orthorhombic Ag2Sr5O8 in Immm, (103)-oriented surface by DFT-r2SCAN → surface energy 0.9 J/m2
hexagonal Ga2Ag3Na in P6/mmm, (30-31)-oriented surface by DFT-r2SCAN → surface energy 0.8 J/m2
tetragonal BiAl2As in I-42d, (102)-oriented surface by r2SCAN+rVV10 → surface energy 0.7 J/m2
NaCl-type KH, (110)-oriented surface by DFT-r2SCAN → surface energy 0.3 J/m2
C54 TiSi2, (111)-oriented surface by DFT-PBEsol → surface energy 1.9 J/m2
cubic Cd7MgTe8 in F-43m, (210)-oriented surface by r2SCAN+rVV10 → surface energy 0.6 J/m2
orthorhombic NaB3H8 in Pmmn, (031)-oriented surface by r2SCAN+rVV10 → surface energy 0.2 J/m2
trigonal Cd3Te2S in P3m1, (10-10)-oriented surface by DFT-r2SCAN → surface energy 0.4 J/m2
orthorhombic Al2ZnGeN4 in Pmn2_1, (210)-oriented surface by DFT-r2SCAN → surface energy 2.1 J/m2
orthorhombic Rh5Nb2 in Cmmm, (010)-oriented surface by DFT-r2SCAN → surface energy 2.7 J/m2
scheelite-type KTcO4 in I41/a, (112) surface by DFT-r2SCAN → surface energy 0.2 J/m2
Ga5Gd3O12 garnet, (100)-oriented surface by DFT-r2SCAN (remark: may be polar) → surface energy 1.9 J/m2
monoclinic Sn2Ti5 in C2/m, (31-1)-oriented surface by DFT-r2SCAN → surface energy 1.5 J/m2
tetragonal Pd4YAs2 in P4_2/mnm, (110)-oriented surface by DFT-r2SCAN → surface energy 1.2 J/m2
SnSe2 in Fd-3m, (210) surface by DFT-r2SCAN → surface energy 0.3 J/m2
YNi2Ga5 in Immm, (103) surface, no spin by DFT-PBEsol → surface energy 1.1 J/m2
rhombohedral Sb8Te3 in R-3m, (01-15)-oriented surface by r2SCAN+rVV10 → surface energy 0.5 J/m2
AgCuAl2Te4 in I-4, (102) surface by r2SCAN+rVV10 → surface energy 0.5 J/m2
rhombohedral ScBiS3 in R3c, (11-26)-oriented surface by r2SCAN+rVV10 → surface energy 0.7 J/m2
trigonal Bi4GeSe7 in P-3m1, (0001)-oriented surface by DFT-r2SCAN → surface energy 0.0 J/m2
Y6CN2 in C2/m, (20-3) surface by r2SCAN+rVV10 → surface energy 1.3 J/m2
monoclinic InMg2AgS4 in Cm, (11-2)-oriented surface by DFT-r2SCAN → surface energy 0.5 J/m2
InHf2C MAX phase, (0001)-oriented surface by DFT-r2SCAN → surface energy 1.9 J/m2
Ti2SnN in P63/mmc, (10-10) surface by DFT-r2SCAN → surface energy 1.2 J/m2
monoclinic AlCs3O3 in P2_1/c, (110)-oriented surface by DFT-r2SCAN → surface energy 0.3 J/m2
HgAl2Te4 in I-4, (102) surface by DFT-r2SCAN → surface energy 0.4 J/m2
tetragonal Ga6PdBa in P4/mmm, (112)-oriented surface by DFT-r2SCAN → surface energy 0.9 J/m2
monoclinic Mo2ScBi3O12 in C2/c, (010)-oriented surface by DFT-r2SCAN → surface energy 0.6 J/m2
orthorhombic Rh2SrB2 in Fddd, (100)-oriented surface by DFT-r2SCAN → surface energy 1.6 J/m2
monoclinic Sc2ZnO4 in C2/m, (201)-oriented surface by DFT-r2SCAN → surface energy 0.8 J/m2
orthorhombic Au2BaGeSe4 in I222, (010)-oriented surface by DFT-r2SCAN → surface energy 0.2 J/m2
rhombohedral Ti3RhS6 in R-3, (11-20)-oriented surface by DFT-r2SCAN → surface energy 0.7 J/m2